NaSeO3 (P21/m); HSE06; theoretical least direct gap 5.56 eV
tetragonal RbAcSnO$_4$ (I4mm, no. 107); r2SCANh; net moment 0.0 μB/atom
tetragonal K$_3$CrH$_5$ (P4/mmm, no. 123); r²SCAN; net moment 0.0 μB/atom
orthorhombic In$_4$As$_2$Se$_3$ (Imm2, no. 44); r2SCAN+rVV10; energy of formation -0.5 eV/atom
NaPd3H6 (Cmmm); r²SCAN; volume 9 Å³/atom
triclinic AgCuCl$_4$ (P-1, no. 2); r2SCAN+rVV10; volume 23 Å³/atom
cubic Li$_2$RhCd (F-43m, no. 216); r²SCAN; volume 15 Å³/atom
cubic barium zirconium oxide; r²SCAN; density 6.18 g/cm³; energy above competing phases -52 meV/atom; cohesive energy 6.85 eV/atom; vs expt.: density 6.24 g/cm³ (cubic perovskite)